1. monoclinic BaY2SnSe6 (P21/m, No. 11): r2SCAN meta-GGA computed band-gap energy 0.26 eV
2. tetragonal Mo7B2 (P4/mbm, No. 127): r2SCAN meta-GGA computed band-gap energy 0.00 eV
3. trigonal Al3C2N (P3m1, No. 156): r2SCAN meta-GGA computed band-gap energy 0.00 eV
4. SrBiNbO5 (P4/mmm): r2SCAN meta-GGA computed band-gap energy 1.25 eV
5. MoAuGeP3 (R3m): r²SCAN+rVV10 computed band-gap energy 0.73 eV
6. rhombohedral MoS (R-3m, No. 166): r²SCAN+rVV10 computed band-gap energy 0.00 eV
7. monoclinic GdCu3O3 (P2/c, No. 13): r2SCAN meta-GGA computed band-gap energy 0.77 eV
8. orthorhombic LiBeSbO4 (Pnma, No. 62): HSE06 hybrid DFT computed band-gap energy 4.29 eV